According to r²SCAN, TiNbMo4Ru2 (R-3m) has a lattice parameter along the a axis of 4.430 angstrom, a c of 21.66 angstrom, a crystallographic density Dx of 9.832 g/cm³, an average nearest-neighbor distance ⟨dNN⟩ of 2.675 angstrom and a shortest interatomic contact of 2.643 angstrom.

At the r²SCAN+D3(BJ) level, Cd(In) in InGa7Se6S2 (P3m1, No. 156) (1 of 4 replaced) shows a lattice parameter along the a axis of 3.741 angstrom, a c of 31.92 angstrom, an avg. dopant–NN distance (4 neighbors) of 2.603 angstrom and a volumetric strain based on volume per atom of -0.728 %.

According to r²SCAN+rVV10, Co(Sn) (6-fold site) in Sn3O4 (P21/c, No. 14) (1 of 12 replaced) has a lattice parameter along the a axis of 7.889 angstrom, a unit-cell parameter b of 4.733 angstrom, a c of 5.770 angstrom, an avg. dopant–NN distance (6 neighbors) of 2.013 angstrom and a volumetric strain based on volume per atom of -4.950 %.

According to r²SCAN, Cl(O) (4-fold site) in LaMoO4 (C2/c, No. 15) (1 of 16 replaced) has a lattice parameter along the a axis of 7.224 angstrom, a unit-cell parameter b of 11.75 angstrom, a c of 5.182 angstrom, a mean distance between the dopant and the closest atom of 2.434 angstrom and a volumetric strain based on volume per atom of 5.213 %.

According to r²SCAN, CdZnTe2 (P-4m2, No. 115) has a lattice parameter along the a axis of 4.468 angstrom and a c of 12.75 angstrom.

At the r²SCAN level, In4Ga2PAs5 (C2, No. 5) shows a lattice parameter along the a axis of 5.910 angstrom, a unit-cell parameter b of 17.87 angstrom and a c of 5.913 angstrom.

At the r²SCAN level, Co(Ni) in TiNiSb (F-43m, No. 216) (1 of 8 replaced) shows a lattice parameter along the a axis of 5.904 angstrom, an avg. dopant–NN distance (8 neighbors) of 2.535 angstrom and a volumetric strain based on volume per atom of -0.356 %.

At the r²SCAN level, Sb(P) in Ni5InP (P4/mmm, No. 123) (1 of 4 replaced) shows a lattice parameter along the a axis of 3.710 angstrom, a c of 6.414 angstrom, an avg. dopant–NN distance (8 neighbors) of 2.425 angstrom and a volumetric strain based on volume per atom of 3.962 %.

According to r²SCAN, S(Se) in Cu2CdSiSe4 (I-42m, No. 121) (1 of 16 replaced) has a lattice parameter along the a axis of 5.723 angstrom, a c of 10.85 angstrom, an avg. dopant–NN distance (4 neighbors) of 2.335 angstrom and a volumetric strain based on volume per atom of -0.950 %.

According to PBEsol, Cu(Pt) (next to 2 B) in UPt4B (P6/mmm, No. 191) (x_Cu = 12.5%) has a lattice parameter along the a axis of 5.332 angstrom, a c of 7.589 angstrom, an avg. dopant–NN distance (2 neighbors) of 2.197 angstrom and a volumetric strain based on volume per atom of -2.095 %.

At the r²SCAN level, Hf substituting for Zr in Zr2PbO2 (I4/mmm) (25% Hf) shows a lattice parameter along the a axis of 3.685 angstrom, a c of 11.96 angstrom and a volumetric strain based on volume per atom of -0.449 %.

According to r²SCAN, Cd substituting for Zn (site 1 of 3) in 6H-ZnS (P63mc) (1 in 24) has a lattice parameter along the a axis of 3.824 angstrom, a c of 18.76 angstrom, an avg. dopant–NN distance (4 neighbors) of 2.488 angstrom and a volumetric strain based on volume per atom of 1.131 %.

At the r²SCAN level, Sr(La) in La2BiS (R-3m, No. 166) (1 of 14 replaced) shows a lattice parameter along the a axis of 4.454 angstrom, a c of 21.75 angstrom, an avg. dopant–NN distance (6 neighbors) of 3.179 angstrom and a volumetric strain based on volume per atom of 0.598 %.

At the HSE06 level, CdCo2F6 (P-31m) shows a lattice parameter along the a axis of 5.330 angstrom, a c of 4.748 angstrom, a crystallographic density Dx of 4.894 g/cm³, an average nearest-neighbor distance ⟨dNN⟩ of 2.069 angstrom and a shortest interatomic contact of 2.045 angstrom.

According to r²SCAN, In(Zr) in ferroelectric orthorhombic ZrO2 (1 of 8 replaced) has a lattice parameter along the a axis of 5.272 angstrom, a unit-cell parameter b of 5.109 angstrom, a c of 5.139 angstrom, an avg. dopant–NN distance (7 neighbors) of 2.238 angstrom and a volumetric strain based on volume per atom of 1.131 %.

At the r²SCAN level, Pb substituting for In (site 1 of 3) in In3Ga3As2Sb4 (P3m1) (1 in 9) shows a lattice parameter along the a axis of 4.385 angstrom, a c of 21.75 angstrom, an avg. dopant–NN distance (4 neighbors) of 2.897 angstrom and a volumetric strain based on volume per atom of 1.166 %.